Computed values

| compound | symmetry | system | theory | remark | result | observed |
|---|---|---|---|---|---|---|
| CoSi | C2/m, monoclinic | - | DFT-PBEsol | - | average DOS within approximately ±0.2 eV of the Fermi level 0.487 states/eV per atom; G_VRH 114.0 GPa; Young's modulus (Voigt–Reuss–Hill average) 290.2 GPa; Hill-averaged Poisson ratio 0.272; isotropic aggregate VP 7.619 km s⁻¹; polycrystalline transverse sound velocity 4.261 km s⁻¹ | - |
| Sc5Co4Ga | P4/mmm, tetragonal | under uniaxial strain of +2.4% in the [100] direction, other dimensions fixed | DFT-r2SCAN | - | average DOS within approximately ±0.2 eV of the Fermi level 0.379 states/eV per atom; degree of spin polarisation around EF 14.51 %; highest spin magnetic moment among all atomic sites 1.221 μB | - |
| PdNiSi | P4/nmm | - | DFT-r2SCAN | - | average DOS within approximately ±0.2 eV of the Fermi level 0.131 states/eV per atom; G_VRH 79.00 GPa; Young's modulus (Voigt–Reuss–Hill average) 209.6 GPa; C11 257.1 GPa; C12 172.6 GPa; C13 150.5 GPa | - |
| Nb4Ag | I4/m, tetragonal | in the unit cell of Mo4Ag | r2SCAN+SOC | - | average DOS within approximately ±0.2 eV of the Fermi level 0.861 states/eV per atom | - |
| NaFe2Sb2 | I4/mmm | -0.8% uniaxial strain along [100] | DFT-PBEsol | - | average DOS within approximately ±0.2 eV of the Fermi level 0.496 states/eV per atom; degree of spin polarisation around EF 3.98 %; highest spin magnetic moment among all atomic sites 2.059 μB; ΔE vs. the undeformed cell 0.080 meV atom⁻¹; stress along the uniaxial loading direction (positive for tension) -0.130 GPa | - |
| Mn3Co3Ni2 | Immm, orthorhombic | - | DFT-PBEsol | doubtful | average DOS within approximately ±0.2 eV of the Fermi level 1.097 states/eV per atom | - |
| Ni2O3 | Cmcm, orthorhombic | - | DFT-r2SCAN | - | average DOS within approximately ±0.2 eV of the Fermi level 0.185 states/eV per atom; highest spin magnetic moment among all atomic sites 1.627 μB | - |
| TaIrCo4 | F-43m, cubic | +1.5% biaxial strain parallel to (001), zero out-of-plane strain | DFT-HSE06 | - | average DOS within approximately ±0.2 eV of the Fermi level 0.383 states/eV per atom; degree of spin polarisation around EF -80.34 %; highest spin magnetic moment among all atomic sites 2.128 μB | - |
| Ti5WCo4 | P4/mmm | at 10 GPa | BLYP | - | average DOS within approximately ±0.2 eV of the Fermi level 1.019 states/eV per atom | - |
| LiO3 | Imm2, orthorhombic | [010]–[100] shear strain: +2.4% | MS2 | - | average DOS within approximately ±0.2 eV of the Fermi level 0.191 states/eV per atom; average electron speed at the Fermi level 3.483 10⁵ m/s | - |
| Tl2S | P-3m1, trigonal | in the unit cell of Tl2Se | MS2 | - | average DOS within approximately ±0.2 eV of the Fermi level 0.020 states/eV per atom | - |
| Sr2PtO2F2 | I4/mmm | - | OFR2 | - | average DOS within approximately ±0.2 eV of the Fermi level 0.415 states/eV per atom | - |
| Ru2B3 | P63/mmc, hexagonal | [11-20]–[0001] shear strain: +3.38% | OFR2 | - | average DOS within approximately ±0.2 eV of the Fermi level 0.204 states/eV per atom | - |
| PtCo4Ni | P3m1, trigonal | - | DFT (LDA) | - | average DOS within approximately ±0.2 eV of the Fermi level 0.945 states/eV per atom; degree of spin polarisation around EF -63.15 %; highest spin magnetic moment among all atomic sites 1.720 μB | - |
| Mn5In | Cmmm | +2% uniaxial strain along [010] | DFT-r2SCAN | doubtful: it relaxed to a cell whose proportions differ from the given one's by over 8% | average DOS within approximately ±0.2 eV of the Fermi level 0.526 states/eV per atom; degree of spin polarisation around EF -27.23 %; highest spin magnetic moment among all atomic sites 4.072 μB; ΔE vs. the undeformed cell 1.058 meV atom⁻¹; stress along the uniaxial loading direction (positive for tension) 1.074 GPa | - |
| InSn2 | I4/mmm | - | DFT (LDA) | - | average DOS within approximately ±0.2 eV of the Fermi level 0.497 states/eV per atom; average electron speed at the Fermi level 11.76 10⁵ m/s | - |
| Co | R-3m, rhombohedral | - | DFT-PBEsol | - | average DOS within approximately ±0.2 eV of the Fermi level 0.938 states/eV per atom; average electron speed at the Fermi level 3.326 10⁵ m/s; degree of spin polarisation around EF -66.36 %; G_VRH 113.3 GPa; Young's modulus (Voigt–Reuss–Hill average) 294.6 GPa; C11 405.9 GPa | Co (P63/mmc): shear modulus 76.5 GPa; Co (hcp, P63/mmc): Young's modulus 209 GPa (polycrystal, 293 K, annealed) |
| HfZr2N | Immm, orthorhombic | - | DFT-r2SCAN | - | average DOS within approximately ±0.2 eV of the Fermi level 0.472 states/eV per atom; average electron speed at the Fermi level 4.090 10⁵ m/s | - |
| V4Mo3Co | P4/mmm, tetragonal | - | optB86b-vdW+SOC | - | average DOS within approximately ±0.2 eV of the Fermi level 0.951 states/eV per atom; highest spin magnetic moment among all atomic sites 0.900 μB; maximum on-site orbital magnetic moment (absolute value) 0.052 μB | - |
| Cu3Ag3Sn2Bi2 | Pm, monoclinic | - | DFT (LDA) | doubtful | average DOS within approximately ±0.2 eV of the Fermi level 0.358 states/eV per atom | - |
| TiTe | P-6m2, hexagonal | - | DFT-HSE06 | - | average DOS within approximately ±0.2 eV of the Fermi level 0.171 states/eV per atom; average electron speed at the Fermi level 2.994 10⁵ m/s | - |
| PtS | P63mc, hexagonal | - | SOGGA | doubtful: it relaxed to a cell whose proportions differ from the given one's by over 8% | average DOS within approximately ±0.2 eV of the Fermi level 0.601 states/eV per atom; average electron speed at the Fermi level 4.423 10⁵ m/s; relative energy vs. the P42/mmc polymorph 420.9 meV atom⁻¹ | - |
| TiFeO3 | R3c, rhombohedral | - | DFT-PBEsol | - | average DOS within approximately ±0.2 eV of the Fermi level 0.479 states/eV per atom; degree of spin polarisation around EF -100 %; highest spin magnetic moment among all atomic sites 3.387 μB | TiFeO3 (R-3): ordered moment 4 μB (for Fe, approximate, neutron diffraction) |
| Zr3TiNb2Ge4 | Amm2, orthorhombic | - | rev-vdW-DF2 | - | average DOS within approximately ±0.2 eV of the Fermi level 0.478 states/eV per atom | - |